DFT results

According to r2SCAN on HSE06 geometries, a C_i center in β-silicon nitride (charge +3, spin 1/2, about Cs symmetry, nucleus: N with 1 C at 1.43 Å and 3 Si at 1.86 to 1.89 Å, 1.43 Å from the atom with the most spin, mean of 2 alike) (remark: in a test radical the isotropic part was over 25% off the all-electron value) has an isotropic ¹⁴N hfcc of 9.90 MHz and a nitrogen-14 anisotropic hyperfine parameter (A∥ − a)/2 of 3.36 MHz. According to DD-PBE0 on HSE06 geometries, the V_O-V_Si complex in Si2N2O (disilicon dinitride oxide) (Cmc2_1) (charge -3, spin 1/2, about C1 symmetry, nucleus: N with 3 Si at 1.72 to 1.76 Å, 1.76 Å from the atom with the most spin) has an isotropic ¹⁴N hfcc of 30.9 MHz, a nitrogen-14 anisotropic hyperfine parameter (A∥ − a)/2 of 4.45 MHz, a CQ(¹⁴N) of -2.11 MHz and a local spin population from Voronoi analysis of 0.089 electrons.